DFT results

gas-phase formation of Rh(NH2NH)F5 and HF from RhF6 and N2H4 by protonolysis | transition-state theory with Eckart tunneling on ωB97M-V//ωB97X-D3(BJ) (remark: this method missed its lab check on rates; in ωB97M-V at 300 °C it's limited by collisions, so only an upper bound; overstated, as the saddle lies below the reactants) | log10 of the reaction probability per collision (100 °C, high-pressure limit): 0.0 | log10 of the reaction probability per collision (200 °C, high-pressure limit): 0.0 | log10 of the reaction probability per collision (300 °C, high-pressure limit): 0.0 | log10 of the reaction probability per collision (400 °C, high-pressure limit): 0.0
AlN(11-20) (clean surface), neutral Ga atom on Al's site, 1.07 nm² supercell | r2SCAN+rVV10 (remark: its k-points omit Γ, so the gap may be too wide) | highest occupied level of the slab (with Ga in the third atomic layer, relative to vacuum): -6.13 eV | lowest unoccupied level of the slab (with Ga in the third atomic layer, relative to vacuum): -2.07 eV | highest occupied level of the slab (with Ga in the fourth atomic layer, relative to vacuum): -6.10 eV | lowest unoccupied level of the slab (with Ga in the fourth atomic layer, relative to vacuum): -2.07 eV
gas-phase reaction YCp3(thf) → YCp3 + THF, thf: tetrahydrofuran | a collision-limit estimate on PBE0-D3(BJ) (remark: not checked against measurements; at the collision or kT/h limit) | log10 of an upper bound on the high-pressure rate constant in s⁻¹ (300 °C): 13.1 | log10 of an upper bound on the high-pressure rate constant in s⁻¹ (400 °C): 13.1
gas-phase electron-impact dissociative ionization TaF4(NH2) + e⁻ → F⁺ + TaF3(NH2) + 2e⁻ | B2GP-PLYP-D3(BJ)//ωB97X-D3(BJ) (remark: not checked against measurements) | thermochemical threshold energy at 0 K: 23.66 eV
isolated Pd atom on unsupported graphene with a divacancy whose rim has 4 C sites occupied by N, adatom at its binding site | r2SCAN+rVV10 | Bader charge of Pd: 0.84 e | Hirshfeld moment of Pd: 0.00 μB | net spin moment: 0 μB | shortest Pd-N distance: 1.94 Å
otherwise H-saturated Si(110) surface, band of the Si-H stretch of SiH bonded to three Si (3 modes per cell) at the reacting site after the step SiHCl3(g) → SiHCl2* + Cl* (at two bonded surface atoms (bare Si and bare Si)), cell area 1.3 nm² | DFT (PBEsol) (remark: not checked against measurements; the product may have lower forms; rough, from few k-points) | infrared intensity (per cell, summed over both in-plane directions): 120 km/mol
single chlorine atom substituted into the platinum lattice 4.6 Å beneath the (111) face | RPBE on rescaled rev-vdW-DF2 geometries (remark: the same calculation in rev-vdW-DF2 missed its lab check on pure metals) | substitution energy (Cl taken from gaseous HCl minus ½ H2, Pt returned to solid Pt): 3.82 eV
an isolated pair of neutral Ge and Sb atoms, lowest electronic state found, relative to the separate atoms | scalar-relativistic LDA (remark: not checked against measurements) | interaction energy (0.7 Å apart): 778.1 eV | interaction energy (0.8 Å apart): 474.1 eV | interaction energy (0.9 Å apart): 287.7 eV | interaction energy (1 Å apart): 175.9 eV | interaction energy (1.1 Å apart): 109.5 eV | interaction energy (1.2 Å apart): 69.17 eV
gaseous SiH2(CF3), name: dihydrido(trifluoromethyl)silicon | ωB97M-V//ωB97X-D3(BJ) | change in the cation's energy on relaxing from the neutral's geometry (the cation is rearranged): -2.82 eV | change in the anion's energy on relaxing from the neutral's geometry: -0.63 eV
dissociative electron capture by gaseous RuBr3 to give RuBr2⁻ and atomic bromine | r2SCAN-D4//ωB97X-D3(BJ) (remark: not checked against measurements) | thermochemical threshold energy at 0 K: -0.19 eV
displacement of 2 H2O from [Cd(H2O)7]²⁺(aq) by C3H3N2⁻(aq) to form [Cd(C3H3N2)(H2O)5]⁺(aq), ligand, in any protonation state: pyrazole | LC-ωPBE-D3(BJ)/SMD//B3LYP-D4 with no outer waters (remark: the same calculation in ωB97M-V/SMD missed its lab check; the method's mean absolute error on like measurements is 8.8 log units) | log10 of the binding constant at 25 °C: 15.1
wz-AlN with a cation-site Sc concentration of 25%, ε = +2% (biaxial), (0001) film, Al36Sc12N48 SQS supercell, collective wurtzite-to-wurtzite inversion via the layered-hexagonal geometry | r2SCAN+rVV10 (remark: not checked against measurements) | switching barrier: 155.3 meV per formula unit | energy of the reversed state relative to the start, with the dopants left in place: 3.6 meV per formula unit